Formula; Symmetry; System; Method; Remark; Result
Li3AgCl4; I-42m; -; PBEsol; -; "C33 30.88 GPa; C44 9.91 GPa; ν_H 0.389; longitudinal wave speed c_L in a polycrystal 3.703 km s⁻¹; shear sound speed (polycrystalline) 1.581 km s⁻¹; Θ_D (elastic) 191.9 K"
Al4N3P; #156; -; r²SCAN; -; average volume per atom 12 Å^3/atom
MgTiF6 (magnesium hexafluorotitanate); #12; -; HSE06; doubtful; electron effective mass 6.22 m₀
SrPdCuGe2; I-4m2; at 12 GPa; PBEsol; -; average volume per atom 17 Å^3/atom
HfZr3Ta4N4; I4mm; -; PBEsol; -; average volume per atom 14 Å^3/atom
InGa2AlSb4; P-42m; -; PBEsol; -; "C44 32.86 GPa; ν_H 0.274; Vickers hardness H_V from an empirical formula 3.918 GPa; longitudinal wave speed c_L in a polycrystal 3.965 km s⁻¹; shear sound speed (polycrystalline) 2.214 km s⁻¹; Θ_D (elastic) 235.8 K"
YCuSnS3 (yttrium copper tin sulfide); #11; -; SevenNet-l3i5 (machine-learned potential); without LO-TO splitting; highest optical phonon frequency at Γ 285 cm-1
LaLuNb2O8; Cm; -1% biaxial strain in the (001) plane; r2SCAN+rVV10; -; "total energy per atom referenced to zero strain 2.009 meV per atom; mean biaxial stress (tension positive) -2.443 GPa"
Hf3VC4; Pm-3m; -; PBEsol; -; "ν_H 0.205; longitudinal wave speed c_L in a polycrystal 6.684 km s⁻¹; shear sound speed (polycrystalline) 4.070 km s⁻¹; Θ_D (elastic) 593.6 K"
fluorite-type erbium dihydride; -; +2% isotropic strain within the (110) plane; HSE06; -; calculated electronic band gap 0.0 eV
Ir3Co2 intermetallic; #139; -; PBEsol; -; "density of electronic states g(E) within roughly 0.4 eV on either side of the Fermi level 1.276 states/eV per atom; electron spin polarization in an energy window around E_F -3.34 %; frequency of the highest optical mode at Γ in the computed cell 268.2 cm-1; max. atomic spin moment m_s 0.954 Bohr magnetons"
KTlPbI4 (potassium thallium lead iodide); #8; -; PBEsol; -; "shear sound speed (polycrystalline) 1.108 km s⁻¹; Θ_D (elastic) 105.9 K"
Ga5NP3As; #160; -; PBEsol; -; "C44 44.36 GPa; ν_H 0.276; Vickers hardness H_V from an empirical formula 6.992 GPa; longitudinal wave speed c_L in a polycrystal 5.653 km s⁻¹; shear sound speed (polycrystalline) 3.144 km s⁻¹; Θ_D (elastic) 392.0 K"
AgSbS; C2/m; at 1.5 GPa; HSE06; -; average volume per atom 24 Å^3/atom
Ba2Zn2AsSbF2; #99; [100] axis strained uniaxially by -1.5%; PBEsol; -; "total energy per atom referenced to zero strain 0.915 meV per atom; uniaxial stress (+ tensile, − compressive) -1.077 GPa"
TiInSeS; #160; with the lattice vectors of ZrInSeS; LDA; -; "density of electronic states g(E) within roughly 0.2 eV on either side of the Fermi level 0.718 states/eV per atom; average Fermi velocity 2.939 10⁵ m/s"
LiTaRuSi (lithium tantalum ruthenium silicide); #216; -; PBEsol; -; E_form -0.5 eV atom⁻¹
SnAs4Se7; #164; with the lattice vectors of SnSb4Se7; r2SCAN+rVV10; -; "mean nearest-neighbour (NN) spacing 2.772 angstrom; average distance from the As site to its 6 nearest neighbors 2.799 angstrom"
SrZnGa intermetallic; #44; -; PBEsol; -; compression modulus 46 GPa
HfZr4Cu intermetallic; #123; -; PET-MAD-S 1.6 (machine-learned potential); without LO-TO splitting; highest optical phonon frequency at Γ 188 cm-1
Ba2AgCuS4; P4/mmm; -; PBEsol; -; average volume per atom 24 Å^3/atom
CaMgSi2N4; #82; -; r2SCAN+D4; without LO-TO splitting; highest optical phonon frequency at Γ 911 cm-1
Ba2NH (barium nitride hydride); #164; -; vdW-DF2; without LO-TO splitting; highest optical phonon frequency at Γ 655 cm-1
YAgTe2 (yttrium silver telluride); #25; -; PBEsol; -; lowest zone-center optical phonon frequency (negative if imaginary) 27.91 cm-1